| crystal | symmetry | method | resistivity times mean free path, ρλ (mean over directions) [10⁻¹⁶ Ω m²] | resistivity times mean free path, ρλ (in the basal plane) [10⁻¹⁶ Ω m²] | resistivity times mean free path, ρλ (along c) [10⁻¹⁶ Ω m²] | Poisson's ratio (Hill average) | longitudinal speed of sound in a polycrystal [km/s] | transverse speed of sound in a polycrystal [km/s] |
|---|---|---|---|---|---|---|---|---|
| NbPt3 | P4/mmm | PBEsol | 6.436 | 5.258 | 11.66 | 0.327 | 4.706 | 2.387 |